Simulation summary

Q: What does WC give for CaTaNO₂ (P4mm, no. 99)?
A: The enthalpy of formation is -2.38 eV per atom.

Task: estimate the DFT-PBEsol result for ordered Mg<sub>0.25</sub>Hg<sub>0.25</sub>Zn<sub>0.5</sub>Se (P3m1, trigonal).
Answer: enthalpy of formation -0.66 eV per atom

Q: What does DFT (LDA) give for MoAsP (C2/m, monoclinic)?
A: The enthalpy of formation is -0.43 eV per atom.

Q: What does OFR2 give for LuB<sub>2</sub>C<sub>2</sub> (I4/mcm, tetragonal)?
A: The enthalpy of formation is -0.45 eV per atom.